DFT results

With DFT-LDA, we obtain for Sc2Nb2SnGe in #74 a DOS near E_F (about ±0.4 eV) of 0.801 states/eV per atom.
Calculations on RuCo2NiSi8 in #123 (+2% equibiaxial strain in (001)) with mBEEF yield a DOS near E_F (about ±0.4 eV) of 0.354 states/eV per atom.
With TM, we obtain for PdAl in R-3m a DOS near E_F (about ±0.4 eV) of 0.327 states/eV per atom.
With HSE06 hybrid DFT, we obtain for Ba4AlGaTe8 in #6 a DOS near E_F (about ±0.4 eV) of 0.061 states/eV per atom and a mixing energy relative to Ba2AlTe4 and Ba2GaTe4 in the P21/m structure of 0.026 meV/atom.
Calculations on LaLuIr4B4N2 in Cmmm with DFT-LDA yield a DOS near E_F (about ±0.4 eV) of 0.191 states/eV per atom.
With r2SCAN meta-GGA, we obtain for TaAu in #129 ((2,2) superlattice) a DOS near E_F (about ±0.4 eV) of 0.817 states/eV per atom, a Drude ħω_p (rms average over x, y and z) of 4.578 eV, a ħω_p,ab of 5.213 eV, a Drude plasma frequency for light polarized along c of 2.920 eV, a product of resistivity and electron mean free path, averaged over directions of 9.089 10⁻¹⁶ Ω m² and a basal-plane ρλ of 7.288 10⁻¹⁶ Ω m².
With HISS, we obtain for AlB2-type YB2 a DOS near E_F (about ±0.4 eV) of 0.221 states/eV per atom.
Calculations on RuRhAu2 in #22 with PBEsol+SOC yield a DOS near E_F (about ±0.4 eV) of 1.328 states/eV per atom and a mixing energy relative to RhAu and RuAu in the I41/amd structure of 22.76 meV/atom.
With r2SCAN meta-GGA, we obtain for Ir2ZnGa in #139 a DOS near E_F (about ±0.4 eV) of 0.258 states/eV per atom.
Calculations on RuO2 in #136 with DFT-LDA yield a DOS near E_F (about ±0.4 eV) of 0.650 states/eV per atom.
Calculations on Mg3La2 in #12 with r2SCAN meta-GGA (remark: doubtful: the cells may differ in a second way, such as a distortion that only some of them made, so their differences needn't come from the stated change) yield a DOS near E_F (about ±0.4 eV) of 0.849 states/eV per atom.
Calculations on Sc6OsRu3Au2 in I4mm with r²SCAN+SOC yield a DOS near E_F (about ±0.4 eV) of 0.392 states/eV per atom and a mixing energy relative to Sc3Ru2Au and Sc3Os2Au in the P4/mmm structure of -1.474 meV/atom.